Hf2ZrCo4Si4 [Immm] by r2SCAN meta-GGA → theoretical energy band gap 0.00 eV